Compound & Case & Functional & Remark & Result \\
\hline
monoclinic hafnium oxide & aluminum–copper defect pair (Al_{Hf}–Cu_{i}), q = +2 & r²SCAN & - & net Bader charge on a single O atom 2.8 Å from the defect centre, highest in value among 3 inequivalent sites there -1.19 e; O QTAIM charge (single atom, 2.9 Å from the defect centre, lower-valued of 2 site types there) -1.46 e; partial charge q from Bader analysis of one O atom 2.9 Å away from the defect center, the higher in signed value of 2 types there -1.18 e; q_Bader(Hf) for one atom 3.2 Å from the defect center 2.65 e; q_Bader(Hf) for one atom 3.3 Å from the defect center 2.67 e; q_Bader(Hf) for one atom 3.6 Å from the defect center 2.66 e \\
hydroxylated wurtzite ZnO(10-10), with 3.0 terminal OH, 3.0 bridging OH and 3.0 H2O per nm² of surface & surface O atom (bonded to H and Zn, and to In of the adsorbate; donating an H bond to O; level with the adsorbate-free surface's top heavy atom) beside the adsorbed product of the step O-H* + InMe3 → O-InMe2* + CH4, areal coverage of 0.75 per square nanometer & r²SCAN on r²SCAN+rVV10 geometries & the product may have lower forms & Bader atomic charge q(O) in the electronic ground state -1.32 e; QTAIM charge of O in the presence of the core hole, including the hole's charge -0.83 e \\